Calculations on Ca₃Ag₃PSb₂ (P6̄2m, hexagonal) with PET-OMat-S (machine-learned potential) yield a bulk modulus of 51 GPa.
Calculations on Pb₆S₄SeTe (Cm, monoclinic) with mBEEF yield a calculated widest gap near the Fermi level of 1.070 eV and a calculated gap between filled and empty levels of 1.070 eV.
Calculations on BaAg₁₀Zn₂ (P1̄, triclinic) with r2SCAN yield a lattice constant a of 5.401 Å, a lattice constant b of 7.062 Å and a lattice constant c of 7.532 Å.
Calculations on a (100)-oriented surface of Mg₂CuInS₄ (I4̄2m, tetragonal) (11.2 Å thick layer) with r2SCAN+D4 yield an electron affinity of 3.6 eV.
Calculations on a (11-20) film of Sr₂BiI (film thickness ~10 Å, plane indexed on the ordered lattice, Sb replacing the outermost Bi atoms) with BLYP yield an electron affinity of 1.7 eV.
With rev-vdW-DF2, we obtain for ZrCoSi (Pnma, orthorhombic) a density of states within about 0.4 eV of the Fermi level of 0.716 states/eV per atom.
With SG4, we obtain for LiCaSi₂ (Pnma, orthorhombic) a density of states within about 0.4 eV of the Fermi level of 0.292 states/eV per atom.
With rev-vdW-DF2, we obtain for a sheet of PbAt₂ (R3̄m, rhombohedral) (1L nanosheet) a hole mass (harmonic mean over directions) of 1.027 m_e.
Calculations on La₃Pt₃Ni (Imm2, orthorhombic) with r2SCAN yield a formation energy of -1.0 eV per atom.
Calculations on a (112̄0)-oriented surface of Mg₂CdZn₂Se₅ (R3m, rhombohedral) (8.2 Å thick layer) with HSE06 yield an electron affinity of 3.5 eV.
Calculations on a neutral missing S atom (site 4 of 7) in Ti₂Mo₂S₇Te (P3m1, trigonal) (36-site supercell, all Δμ = 0 relative to the elemental phases) with r2SCAN+D3(BJ)-ATM (remark: doubtful: it includes the strain energy of another functional's geometry) yield a formation energy of 3.5 eV.
With HSE06, we obtain for MoRu₇ (P6̄m2, hexagonal) (remark: doubtful: it includes the strain energy of another functional's geometry) a formation energy of 0.0 eV per atom.